DFT results

| Compound | Symmetry | System | Theory | Result |
|---|---|---|---|---|
| RuAl | Pm-3m | F-O pair (F off-centre on a vacant Ru site and interstitial O), CsCl type structure, 108-site supercell, 2.60 Å apart, sharing no host neighbours, F beside 2 Al, O beside 2 Al | r2SCAN meta-GGA | minimum O-Al distance 1.78 Å |
| Al1 Ni1 | Pm-3m, No. 221 | off-center F_Ni paired with off-center O_Ni, CsCl structure type, 108-site cell, pair separation 4.52 Å (site separation 4.96 Å), no common host neighbour, F with 2 Al neighbours, O with 4 Al and 1 Ni neighbours | r2SCAN meta-GGA | minimum O-Al distance 1.95 Å; off-center displacement of O 1.16 Å |